Computed values

When interstitial O in amorphous In-Ga-Zn oxide (In:Ga:Zn = 3:1:1) (charge -2, as an oxide ion, with O bonded to Ga at 1.92 Å, In at 2.16 Å, In at 2.23 Å) is calculated with r2SCAN (remark: a learned potential made the glass), the highest harmonic wavenumber of the defect's atoms, with the host held is 552 cm-1 and the Bader charge of that O is -1.30 e.
We ran RPBE on a Si monovacancy in rhodium silicide (Rh$_{2}$Si) (space group Pnma, No. 62) (remark: the same calculation in r2SCAN missed its lab check on diffusion in compounds) and found that its migration barrier (along a) is 2.44 eV and its activation energy of diffusion, formation plus migration (along a, stoichiometric crystal at 300 °C) is 3.79 eV.
We ran r2SCAN on polar orthorhombic (Pca21) ZrO2 with Sc on 3.12% of the cation sites and V on 3.12% of the cation sites (stress-free, one quasi-random Zr30ScVO64 cell, single domain, axis 1 the long one and 3 along the polarization as counted from fluorite) (remark: not checked against measurements) and found that its piezoelectric constant d33 is -1.9 pm/V, its piezoelectric constant d31 is -6.4 pm/V, its piezoelectric constant d32 is -2.9 pm/V, its piezoelectric constant d15 is -6.9 pm/V, its piezoelectric constant d24 is 9.1 pm/V and its piezoelectric constant d33,f of a clamped film (along c) is -4.30 pm/V.
We ran scalar-relativistic r2SCAN on a two-atom system of uncharged Rb and Zr in free space (lowest-lying state found, unrestricted orbitals) and found that its net number of unpaired spins (2.4 Å apart) is 3, its net number of unpaired spins (2.6 Å apart) is 3, its net number of unpaired spins (2.8 Å apart) is 3 and its net number of unpaired spins (3 Å apart) is 3.
When a Fe dopant on a Zr site in monoclinic ZrO$_{2}$ (chemical potentials referenced to the elemental phases) is calculated with r2SCAN with HSE06 band edges (remark: not checked against measurements), the formation energy with Fermi level in mid gap is 7.22 eV and the most stable charge with Fermi level in mid gap is -1 e.
When the reaction Si-H* + MoCl5 → Si-Cl* + MoHCl4 on α-cristobalite SiO2(101) with 4.9 Si-H per nm² (1.63 nm² cell) is calculated with HSE06-D3(BJ)//r2SCAN+rVV10 with a CCSD(T) cluster correction (remark: r2SCAN+rVV10 missed its lab check on barriers), the transition-state energy (relative to the separated reactants) is 0.22 eV.
We ran rev-vdW-DF2 on the band of the C-F stretch of CF bonded to C and two F (mixed with the skeletal bend at C bonded to C and three F; one mode per cell) at the reacting site after the step OH* + CF3COOH → O2CCF3* + H2O on hydroxylated monoclinic HfO$_{2}$(-111) with terminal and bridging OH densities of 2.3 and 2.3 nm⁻² respectively (1.3 nm² per periodic cell) (remark: the product may have lower forms) and found that its mean length of the stretching bonds is 1.348 Å.
We ran r2SCAN+rVV10 on pseudomorphic Co on Pt(100) (remark: this method missed its lab check on wetting; the program warned about an electronic state; the reference is hcp Co, though this method puts fcc lower) and found that its energy per atom to add monolayer 2 from the unstrained bulk metal is 0.04 eV and its energy per atom to add monolayer 3 from the unstrained bulk metal is 0.03 eV.
We ran transition-state theory on HSE06-D3(BJ)//r2SCAN+rVV10 on the reaction Mo(CO)6 → Mo(CO)5* + CO at a full inhibitor layer of bis(dimethylamino)dimethylsilane (bound by SiMe2(NMe2)2 + H* → SiC4H12N* + C2H7N; 1.8 per nm²), less one molecule per cell, on amorphous Al$_{2}$O$_{3}$ with 7.2×10¹⁴ OH/cm² (1.11 nm² supercell, gas pressure 10 Pa) (remark: not checked against measurements; an unconfirmed saddle; one patch of a glass that a learned potential made; the slab has a lower form; with estimated vibrations) and found that its Arrhenius activation energy of the reaction from the adsorbed state (250 °C) is 1.14 eV, its log10 of the rate constant of the reaction from the adsorbed state in s⁻¹ (250 °C) is 1.1, its log10 of the reverse rate constant in s⁻¹ (250 °C) is 5.3 and its log10 of the reaction probability per collision (250 °C) is -8.1.
We ran r2SCAN on an O vacancy in amorphous InGaZnO4 (cooled at 3 K/ps) (168-atom sample no. 6) (remark: a learned potential made the glass; not checked against measurements) and found that its mean energy over all O sites, relative to the most stable form found (charge +2, each only locally relaxed) is 1.63 eV and its standard deviation of the energy over all O sites (charge +2, each only locally relaxed) is 0.62 eV.
When an In atom (bonded to 5 O; 3.28 Å from the defect) at interstitial H (charge -1; as H on metal; nearest metals Zn at 1.7 Å, Ga at 1.7 Å, Zn at 2.9 Å, Zn at 3.0 Å and In at 3.3 Å) in amorphous In-Ga-Zn oxide (In:Ga:Zn = 1:1:2) is calculated with HSE06 on r2SCAN geometries (remark: such values missed their lab check, which had only other elements; a learned potential made the glass; usually not the lowest form at this charge; includes a lasting rearrangement of the glass), the quadrupole coupling C_Q of ¹¹⁵In is -99 MHz.
We ran scalar-relativistic ωB97M-V on a two-atom system of uncharged Li and Tl in free space (lowest state found, E(AB) − E(A) − E(B)) (remark: not checked against measurements; lacks spin-orbit coupling, which matters here) and found that its interaction energy (1.3 Å apart) is 12.43 eV, its interaction energy (1.4 Å apart) is 8.547 eV, its interaction energy (1.5 Å apart) is 5.869 eV, its interaction energy (1.6 Å apart) is 4.002 eV, its interaction energy (1.8 Å apart) is 1.789 eV and its interaction energy (2 Å apart) is 0.657 eV.